Calculated properties

Task: estimate the r²SCAN result for KY(BH4)4 (Cmcm).
Answer: gap slope with pressure -274 meV/GPa, computed gap slope with log volume 1.58 eV, computed least direct gap slope with log volume 1.63 eV and hydrostatic bulk modulus 5.8 GPa

Task: estimate the r²SCAN result for ScCdLiF₆ (#163).
Answer: electron density of states mass 0.72 m_e, effective density of conduction states at 300 K 1.5e+19 per cm³, distance to the next conduction band 1.01 eV, hole mass 3.3 m_e, hole density of states mass 9.9 m_e and effective density of valence states at 300 K 7.8e+20 per cm³